Simulation summary

* Cl-loss channel forming Ga(AsH3)⁻ in DEA to gaseous GaCl(AsH3): B2GP-PLYP-D3(BJ)//ωB97X-D3(BJ) (remark: not checked against measurements) thermochemical threshold at 0 K 4.35 eV
* bare buckled-dimer Si(100), p(2×2) cell, following fluorine adsorption to 10.2 × 10¹⁴ cm⁻², removal of one surface atom as SiF2(g), 1.18 nm² cell: rev-vdW-DF2//r²SCAN+rVV10 (remark: not checked against measurements; a rebuilt layer, which a real surface needn't reach; an upper bound) E_rem, lowest value among the sites found, any ligands sourced from the surface 2.52 eV
* cubic molybdenum (Mo) in Im-3m, freestanding 1.78-nm-thick (110)-oriented thin film, 8 atomic layers, with 7.1 N atoms/nm² adsorbed in an ordered layer on the top face, 300 K, current along [001]: DFT (r2SCAN) (remark: not checked against measurements) G_ball/W 20.2 G₀/nm, ballistic conductance per unit area 0.877 ×10¹⁵ S/m², ballistic conductance per unit area relative to bulk 0.712, relative conductivity σ/σ_bulk (constant-τ approximation, same τ for both) 0.545, ballistic conductance ratio G/G_clean (same crystallographic direction) 0.654
* Si-terminated hexagonal MoSi2(10-11) with adsorbed C2H4: detailed balance with unit sticking on r²SCAN+rVV10//rev-vdW-DF2 (remark: the same calculation in rev-vdW-DF2 missed its lab check on binding energies) log10(k_des/s⁻¹) at 200 °C -0.2, log10(k_des/s⁻¹) at 300 °C 2.7, log10(k_des/s⁻¹) at 400 °C 4.8
* amorphous Ga2O3, Ga atom (bonded to 5 O; 3.86 Å from the defect) at an O vacancy holding one H (charge -1; as H on metal; the missing O was bonded to 4 Ga; nearest metals Ga at 1.2 Å, Ga at 1.5 Å, Ga at 3.2 Å, Ga at 3.4 Å and Ga at 3.4 Å): DFT (r2SCAN) (remark: not checked against measurements; a learned potential made the glass; metals trap two of the electrons, and in HSE06 such forms are almost never as stable as charge +1; without the cell's charged background, about 0.2 eV higher per unit of positive charge; with the core hole its sign may differ) initial-state Ga 1s binding energy relative to the average for gallium in the defect-free film 0.17 eV, defect-induced initial-state shift in the Ga 1s binding energy of the same atom -0.07 eV
* amorphous InGaZnO4 (cooled at 3 K/ps), Zn atom (bonded to 4 O; 3.23 Å from the defect) at an O vacancy holding one H (charge -1; as H on metal; the missing O was bonded to 1 Ga and 3 Zn; nearest metals Zn at 2.0 Å, Ga at 2.0 Å, In at 2.1 Å, Zn at 2.8 Å and Ga at 2.9 Å): LAK on r²SCAN geometries (remark: such values missed their lab check; a learned potential made the glass; metals trap two of the electrons, and in HSE06 such forms are almost never as stable as charge +1) electric quadrupole interaction constant C_Q(⁶⁷Zn) 15.0 MHz
* α-quartz SiO2 in P3221, Sc on Si's site, net spin 2 μB at charge +1 and 1 μB at charge 0, in a metastable form at charge +1: HISS (remark: the same atoms are lower as another defect) offset ΔQ of the potential energy curve minima for charge states +1 and 0 1.92 amu^½ Å, peak atomic displacement for the +1/0 charge-state pair 0.18 angstrom
* silylation channel of the gas-phase TiF4 + SiHCl3 reaction leading to Ti(SiCl3)F3 + HF: transition-state theory with Eckart tunneling on PW6B95-D3(BJ)//ωB97X-D3(BJ) (remark: not checked against measurements) log10(k_∞/cm³ molecule⁻¹ s⁻¹) at 100 °C -43.9, log10(k_∞/cm³ molecule⁻¹ s⁻¹) at 200 °C -37.7, log10(k_∞/cm³ molecule⁻¹ s⁻¹) at 300 °C -33.5, log10(k_∞/cm³ molecule⁻¹ s⁻¹) at 400 °C -30.6
* zinc-blende boron nitride, H_i, neutral, 1 unpaired electron: r²SCAN + T-matrix and Boltzmann transport (remark: this method missed its lab check; leaves out scattering by the defect's spin or reorientation) lattice thermal conductivity (LTC) with 1 × 10^17 defects/cm^3 at T = 300 K 814 W/m·K, lattice thermal conductivity at 300 K for a defect concentration of 1 × 10¹⁸ cm⁻³ 808 W/m·K, lattice heat conductivity for 1 × 10¹⁹ defects per cubic centimeter at 300 K 755 W/m·K, lattice thermal conductivity at 300 K for a defect concentration of 1 × 10²⁰ cm⁻³ 534 W/m·K, 300 K lattice thermal conductivity at a defect density of 1E21 cm-3 260 W/m·K
* reaction 1/2 [NiCl2]2(g) + 3/4 Si2H6(g) → NiSi(s) + 1/2 SiCl4(g) + 9/4 H2(g): r²SCAN+rVV10//rev-vdW-DF2 (remark: this method missed its lab check, putting depositions too far uphill) ΔE_el for the reaction -3.42 eV, reaction free energy at 200 °C with each gas at 1 bar -3.94 eV, reaction free energy at 300 °C with each gas at 1 bar -4.03 eV, reaction free energy at 400 °C with each gas at 1 bar -4.13 eV
* bare monoclinic ZrO2(-111), ordered monolayer of the amine C18H39N (R-NH2 → RNH2*, R = octadecyl), 2.25 molecules per nm², 1 per cell: r²SCAN+rVV10 on rev-vdW-DF2 geometries (remark: not checked against measurements) ΔE_rxn per molecule (vs uncoated surface + gas, negative if favourable) -2.91 eV
* β-Si3N4(0001) with 6.0 OH and 6.0 NH per nm², etch step (*N)2(*NH)Si(OH) + H2O(g) → (*N)2Si(OH)2···*NH2 (H2O adding across the Si-N back bond (to *NH), with a neighbouring group of the surface as the proton's relay), 1.50 nm² cell: r²SCAN+rVV10 (remark: this method missed its lab check on barriers; the surface is metastable, as it has a lower form) barrier height ΔE‡ above the adsorbed pre-reaction complex 1.81 eV, TS energy relative to isolated reactants 1.17 eV, reverse barrier height 0.28 eV
* clean Cu(111) surface, surface Cu atom (bonded to 9 Cu, and to N of the adsorbate; 0.1 Å above the adsorbate-free surface's top heavy atom; one of 2 alike) beside intact adsorbed NH2, coverage 1.14 per nm²: RPBE ΔSCF on r²SCAN+rVV10 geometries Cu 2p3/2 core-level binding energy relative to E_F (calibrated against one experimental peak) 932.52 eV, XPS chemical shift of Cu 2p3/2 from the substrate component -0.29 eV
* a-InGaO (In:Ga = 1:1), In atom (bonded to 6 O; 2.66 Å from the defect) at interstitial H (charge +1; as a hydroxyl; nearest metals In at 2.7 Å, In at 2.7 Å, Ga at 2.8 Å, In at 2.8 Å and In at 2.9 Å): LAK on r²SCAN geometries (remark: such values missed their lab check, which had only other elements; a learned potential made the glass; includes a lasting rearrangement of the glass) C_Q(¹¹⁵In) -220 MHz
* gaseous NiCl2(OMe2), name: dichloro(dimethyl ether)nickel: ωB97M-V//ωB97X-D3(BJ) chlorine 3p content of the orbital vacated by vertical electron removal 75 %, nickel 3d content of the orbital vacated by vertical electron removal 24 %, root-mean-square radius of the orbital emptied on vertical ionisation 2.1 angstrom
* hexagonal tantalum nitride (TaN) in P-6m2, freestanding [10-10]-oriented nanowire, 0.46 nm in diameter,, 8 atoms per repeat, as Ta4N4: DFT (r2SCAN) (remark: this method missed its lab check on elements' work functions; partly reconstructed from the ideal cut; counted from a Fermi level inside its gap) work function 3.97 eV
* reaction AlCpI2* → AlCpI* + I* on Al/Sc-terminated Al3Sc(111): r²SCAN+rVV10//rev-vdW-DF2 (remark: this method puts whole depositions too far uphill) ΔE_rxn (species adsorbed separately) -0.15 eV
* hydroxylated (0001) surface of α-Al2O3 (15.3 bridging OH per nm²) after OH-to-Cl exchange of 5.1 per nm², 1.37 nm² cell: RPBE//r²SCAN+rVV10 (remark: a rebuilt layer, which a real surface needn't reach) modification-induced vacuum level shift, measured against the potential deep inside the slab 2.58 eV
* Cl⁻ attack on a Ge(OH)3-OGe(OH)3 cluster representing GeO2 with Ge–O bond rupture in aqueous medium, 3 further explicit waters, etchant at 1 mol/L, associative path: ωB97M-V/SMD//B3LYP-D4 (remark: this method missed its lab check) electronic complexation energy (reactant complex minus separated reactants) -70.2 kJ mol⁻¹, electronic energy change from the separated reactants to the first transition state (forming the Ge-Cl bond) -46.5 kJ mol⁻¹, ΔE_elec of the intermediate (adduct) vs. separated reactants -59.1 kJ mol⁻¹, E_el(TS2, Ge–O cleavage) − E_el(separated reactants) 6.3 kJ mol⁻¹, electronic energy of the product complex relative to the isolated reactants -48.5 kJ mol⁻¹
* monoclinic YAl3N4 in Cm, Ru_Al, an ordered alloy, on the 2a site with 4 N neighbours at a mean 1.95 Å: DD-RSH-CAM (remark: less sure for a partly filled d or f shell) (0/1−) defect level above the top of the valence band 2.85 eV, (0/1−) defect level below the bottom of the conduction band 1.41 eV, (1−/2−) defect level above the top of the valence band 3.73 eV, (1−/2−) defect level below the bottom of the conduction band 0.54 eV
* the gas-phase oxidative addition Ir(CH2CHCH2)(CO)2 + Si2H6 → Ir(CH2CHCH2)(SiH3)2(CO)2: ωB97X-D3(BJ) first reactant's Hirshfeld charge on iridium 0.00 e, Si-Si bond length (reacting bond, second reactant) 2.33 angstrom, Mayer bond order for the Si-Si bond of the second reactant that undergoes reaction 0.95, Hirshfeld stockholder charge on the Si atom where the second reactant reacts 0.2 e
* an isolated pair of neutral B and Ag atoms, lowest electronic state found, relative to the separate atoms: scalar-relativistic ωB97M-V (remark: not checked against measurements) interaction energy at a separation of 0.9 Å 57.49 eV, interaction energy at a separation of 1 Å 34.25 eV, interaction energy at a separation of 1.1 Å 20.60 eV, interaction energy at a separation of 1.2 Å 12.29 eV, interaction energy at a separation of 1.3 Å 7.071 eV, interaction energy at a separation of 1.4 Å 3.718 eV
* SiO2/4H-SiC stack with (0001) and (000-1) interfaces (model 4), C atom (bonded to 1 C at 1.65 Å and 3 Si at 1.89 to 1.94 Å; 1.1 Å from the defect's centre; 1.3 Å into the 4H-SiC from the interface at the Si face (0001) of 4H-SiC) at a regular C-C bond with added H (charge +1; 0.2 Å into the 4H-SiC from the interface at the Si face (0001) of 4H-SiC) in a stack: PBEsol ΔSCF on HSE06 geometries (remark: atoms' shifts narrowly missed their lab check; one small model of the interface; the passivant doesn't stay bonded at the defect) C 1s core-level shift relative to the same atom in the defect-free structure 0.60 eV, C 1s binding-energy shift excluding final-state screening, vs. the same atom with no defect 0.63 eV, final-state relaxation contribution to the C 1s BE shift vs. the same atom with no defect -0.03 eV
* bare Ru(0001), C atom (bonded to H, 2 C and Hf; one of 5 alike) of intact adsorbed HfCp(NMe2)3, coverage 0.99 per nm²: PBEsol ΔSCF on r²SCAN+rVV10 geometries (remark: its lab check passed, but had no case like this; the hole is probably overscreened in this small cell; a charge-transfer final state, so the main line may lie higher) C 1s core-level binding energy relative to E_F (calibrated against one experimental peak) 285.19 eV